DFT results

1. F interstitial at the (114)[1-10] symmetric tilt GB in C11b MoSi2, preferred segregation site, areal solute density 1/0.81 nm⁻²: DFT (r2SCAN) shortest F-Si distance from the solute 1.62 Å, Bader charge of the F solute -0.98 e, Voronoi volume of the F solute 12.5 Å³
2. the aqueous reaction HF + SiCl(SiH3)3 → HCl + SiF(SiH3)3, undissociated molecules at 1 mol/L in pure water, no explicit solvent: ωB97M-V/SMD//B3LYP-D4 (remark: checked against only a few measurements; the continuum hydrates HF too weakly) Gibbs energy of reaction at 25 °C -9.4 kJ/mol, electronic energy of reaction -3.2 kJ/mol
3. gaseous SnH2Br2, name: dibromodihydridotin: binary-encounter-Bethe (BEB) theory on Hartree-Fock orbitals with an ωB97M-V threshold (remark: not checked against measurements) total electron-impact ionization cross section at 100 eV 11.5 Å², total electron-impact ionization cross section at 200 eV 8.47 Å², total electron-impact ionization cross section at 500 eV 4.68 Å², total electron-impact ionization cross section at 1000 eV 2.77 Å²
4. gaseous SiCl3I⁻, doublet, anion of: trichloroiodosilane: ωB97X-D3(BJ) Hirshfeld charge on the Si atom 0.14 e, least positive Hirshfeld charge on one Cl atom -0.29 e, most positive Hirshfeld charge on one Cl atom -0.22 e, Hirshfeld charge on the I atom -0.40 e, Hirshfeld spin population on the Si atom 0.42, lowest Hirshfeld spin population on one Cl atom 0.04
5. baddeleyite-type HfO2, defect pair of a Mg-on-Hf substitution and H in an interstitial position (Mg_Hf–H_i), charge 0, spin 1/2, about C1 symmetry, nucleus: Hf with 7 O at 2.06 to 2.17 Å, 2.06 Å from the atom with the most spin: hybrid DFT (HSE06) (remark: this charge is never the stable one; the isotropic part lacks core polarization) principal ¹⁷⁷Hf hyperfine value (smallest in size) -21.8 MHz, principal ¹⁷⁷Hf hyperfine value (middle in size) -23.9 MHz, principal ¹⁷⁷Hf hyperfine value (largest in size) -24.2 MHz
6. SiH3OCH(CH3)2* → CH3CH(CH3)O* + SiH3* on the Si-terminated C49-TiSi2(021) surface (a < c < b): harmonic transition-state theory on RPBE//rev-vdW-DF2 (remark: DFT didn't follow the whole path; the reactant is unbound in this method, so this means little) log10 of the forward rate constant in s⁻¹ (200 °C) 2.2, log10 of the forward rate constant in s⁻¹ (300 °C) 4.0, log10 of the forward rate constant in s⁻¹ (400 °C) 5.2
7. gaseous ZnCl2⁻, doublet, anion of: zinc dichloride: ωB97X-D3(BJ) harmonic wavenumber (mode 1 of 3 in ascending order) 97 cm-1, harmonic wavenumber (mode 2 of 3 in ascending order) 277 cm-1, harmonic wavenumber (mode 3 of 3 in ascending order) 303 cm-1
8. the reaction CO* → C* + O* on Si-terminated NbSi2(10-12): rev-vdW-DF2 (remark: not checked against measurements; the surface itself rearranges) reaction energy (each species adsorbed separately) -1.03 eV
9. BaNi2P4 [I4/mmm, tetragonal], r2SCAN-optimized geometry: r2SCAN + SOC + Boltzmann transport with a constant relaxation time (remark: the same calculation in r2SCAN missed its lab check on Hall coefficients for a constant mean free path) ordinary weak-field Hall coefficient at 295 K (negative if electron-like) (field along a) 3.63 ×10⁻¹⁰ m³/C, ordinary weak-field Hall coefficient at 295 K (negative if electron-like) (field along c) 3.11 ×10⁻¹⁰ m³/C, ordinary weak-field Hall coefficient at 295 K (negative if electron-like) (averaged over directions) 3.46 ×10⁻¹⁰ m³/C
10. oxygen vacancy close to the Si(001)–SiO2 interface in structural model 2, 1.4 Å into the Si from interface 1, total charge 0, reaction: Si-Si + H2 → Si-H + H-Si: hybrid DFT (HSE06) (remark: one path at one site in one model; may include a change elsewhere in the stack; not checked against measurements) energy of the transition state relative to the neutral site alone and H2 in the gas 2.34 eV, energy of the final state relative to the neutral site alone and H2 in the gas 0.44 eV
11. Si(111), with one H on each top Si atom, etch step (*Si)2SiCl2 → the surface without it + SiCl2(g) (SiCl2 leaving; once the site has reacted with 1 HCl), 1.15 nm² cell: r2SCAN+rVV10 (remark: not checked against measurements) reaction energy (to the adsorbed products, before desorption) 2.68 eV
12. aqueous cleavage of the P-O bond of [P(O)(OH)2-OP(O)2(OH)]⁻ by water, +3 explicit H2O, pure H2O, direct, no adduct: LC-ωPBE-D3(BJ)/SMD//B3LYP-D4 (remark: this method missed its lab check) Gibbs energy of the reactant complex relative to the separated reactants (25 °C) -18.9 kJ/mol, Gibbs energy of the transition state relative to the separated reactants (P-O forms and P-O breaks, 25 °C) 109.5 kJ/mol, Gibbs energy of the product complex relative to the separated reactants (25 °C) -42.9 kJ/mol
13. loss of one F atom from adsorbed SiFI to the surface, forming SiI* and F*, on Si-terminated TaSi2(10-12): optB88-vdW//rev-vdW-DF2 (remark: not checked against measurements) reaction energy (each species adsorbed separately) -0.35 eV
14. Al [Fm-3m, cubic], La replacing Al at the coherent twin interface with (111) twin plane: r2SCAN (VASP) (remark: not checked against measurements; the reference site may not be converged) segregation energy (on the site nearest the fault plane, negative if bound) -0.164 eV, segregation energy (on the lowest site near the fault, negative if bound) -0.192 eV
15. Er-substituted polar orthorhombic HfO2 with Er on 6.25% of cation sites and 1.56% of the O sites vacant to compensate it, at zero stress, one Hf30Er2O63 SQS realization, spatially uniform switching, roles of polar and spacer layers exchanged: DFT (r2SCAN) (remark: not checked against measurements; another path to the same state is lower) switching barrier 70.4 meV per formula unit
16. single W adatom on the Mo(110) surface whose outermost layer is one-quarter Si: transition-state theory on r2SCAN+rVV10 (remark: not checked against measurements; the added element's arrangement is assumed; the prefactor is assumed, and may be tenfold off) rate per path of exchange with a surface atom (25 °C) 0.33 s⁻¹, rate per path of exchange with a surface atom (100 °C) 130 s⁻¹, rate per path of exchange with a surface atom (250 °C) 130000 s⁻¹, rate per path of exchange with a surface atom (400 °C) 5.6e+06 s⁻¹